Simulation summary

Cd1 F6 Sr1 Zn1 [#149], +2% biaxial strain in the (0001) plane, other dimensions held
functional: DFT (r2SCAN)
ΔE vs. the undeformed cell: 6.376 meV per atom
average in-plane stress (σ$_{xx}$ + σ$_{yy}$)/2 (tensile > 0): 3.194 GPa

Ge3Si6C [Cm], -3% uniaxial strain along [001]
functional: MACE-MPA-0 (machine-learned potential)
ΔE vs. the undeformed cell: 7.869 meV per atom
uniaxial normal stress (compression negative): -4.449 GPa

MoSi2-type Au2Al [I4/mmm], +1% biaxial strain in the (110) plane
functional: PET-OMAD-S (machine-learned potential)
ΔE vs. the undeformed cell: 1.313 meV per atom
average in-plane stress (σ$_{xx}$ + σ$_{yy}$)/2 (tensile > 0): 1.274 GPa

β-TaNO [P21/c], +1.6% biaxial strain in the (010) plane
functional: r2SCAN+D3(BJ)-ATM+SOC
ΔE vs. the undeformed cell: 8.789 meV per atom
average in-plane stress (σ$_{xx}$ + σ$_{yy}$)/2 (tensile > 0): 8.173 GPa

Al3NAs2 [I-4m2], -1.5% uniaxial strain along [110]
functional: DFT (r2SCAN)
ΔE vs. the undeformed cell: 1.576 meV per atom
uniaxial normal stress (compression negative): -1.862 GPa

Ge1 I1 Na1 O6 [#149], -3% biaxial strain in the (0001) plane, other dimensions held
functional: PET-OMat-S (machine-learned potential)
ΔE vs. the undeformed cell: 23.56 meV per atom
average in-plane stress (σ$_{xx}$ + σ$_{yy}$)/2 (tensile > 0): -10.12 GPa

Al4P3As [R3m], -1.5% biaxial strain in the (0001) plane, other dimensions held
functional: DFT (r2SCAN)
ΔE vs. the undeformed cell: 6.684 meV per atom
average in-plane stress (σ$_{xx}$ + σ$_{yy}$)/2 (tensile > 0): -3.481 GPa

As1 Ga2 N1 [#156], +0.5% biaxial strain in the (11-20) plane
functional: DFT-PBEsol
ΔE vs. the undeformed cell: 0.237 meV per atom
average in-plane stress (σ$_{xx}$ + σ$_{yy}$)/2 (tensile > 0): 0.755 GPa